First-principles data

Ba₂Cu₃MgSb₄ [C222], lithium atom occupying a copper lattice site (4-fold site), 1 in 9
functional: BEEF-vdW
remark: doubtful: it includes the strain energy of another functional's geometry
substitutional energy: -1.1 eV

C₃N₄Zr₈ [C2/m]
functional: DFT (LDA)
density of states within about 0.4 eV of the Fermi energy: 0.267 states/eV per atom

AsCrPd(010) surface [Pnma], 3.8 Å film
functional: PET-OMat-S (machine-learned potential)
specific surface energy: 1.0 J m-2

ScRhPtIn [I-4m2], (100) surface, 10.7 Å film
functional: r²SCAN+D3(BJ)-ATM
workfunction: 4.0 eV

Ge₃Y(100) surface [Cmcm], 4.0 Å film
functional: DFT-PBEsol
workfunction: 4.2 eV

Mg₂Pd₃Pt(010) surface [Cmmm], 6.1 Å film
functional: optPBE-vdW
remark: doubtful: it includes the strain energy of another functional's geometry
specific surface energy: 1.4 J m-2

D88 Si₃Zr₅
functional: r²SCAN+SOC
density of states within about 0.4 eV of the Fermi energy: 0.484 states/eV per atom

FNbO₃Rb₂(100) surface [I4mm], 8.0 Å film
functional: DFT-HSE06
average distance from each atom to its closest neighbor: 2.197 Å
film thickness measured between the outermost atomic centers: 6.503 Å
min. internuclear distance: 1.774 Å

CoPTa₄(101) surface [P4/mcc], 7.7 Å film
functional: DFT-HSE06
remark: doubtful: it includes the strain energy of another functional's geometry
specific surface energy: 2.8 J m-2

FeNiPt₂ [P4/mmm]
functional: OFR2
density of states within about 0.4 eV of the Fermi energy: 0.832 states/eV per atom
near-E_F spin polarization: -52.44 %
highest spin magnetic moment among all atomic sites: 3.242 Bohr magnetons

IrMgRuTa [F4̄3m], neutral tantalum on the ruthenium site, 32-atom cell
functional: PBE0
remark: doubtful: the moment doesn't fit the electron count, so bands are partly filled on this k-mesh
calculated HOMO-LUMO gap: 0.000 eV
total magnetization of the cell: 0.750 Bohr magnetons
highest spin magnetic moment among all atomic sites: 0.413 Bohr magnetons

In3GaAs2Sb2 [C2/m]
functional: DFT-PBEsol
average volume per atom: 24 Å^3/atom

trirutile O₆V₂W, chromium atom occupying a tungsten lattice site, 1 in 4
functional: r²SCAN+rVV10
substitutional energy: -0.3 eV

CaLa₉Y₂ [P4/mmm], neutral lanthanum vacancy (site 1 of 4), 24-atom cell
functional: DFT-r2SCAN
density of states within about 0.4 eV of the Fermi energy: 1.495 states/eV per atom

Nb₅Ni₉Ti [Cm]
functional: DFT-PBEsol
average volume per atom: 13 Å^3/atom

Ti3VFe4 [P4/mmm]
functional: DFT-PBEsol
density of states within about 0.2 eV of the Fermi energy: 0.688 states/eV per atom
near-E_F spin polarization: 41.91 %
polycrystalline shear modulus in the Voigt-Reuss-Hill approximation: 92.95 GPa
Young's modulus (Voigt–Reuss–Hill average): 243.9 GPa
C11: 379.3 GPa
C12: 133.6 GPa